Calculated properties

HSE06 on r2SCAN geometries predicts that an extra Zr atom in hydrogenated amorphous silicon nitride (SiN:H) with 20% H (charge +3, Fermi level at mid-gap, mean over cells' lowest sites) (remark: not checked against measurements; the glass is a bond-switching model) has a solution energy (against a free Zr atom) of -3.86 eV.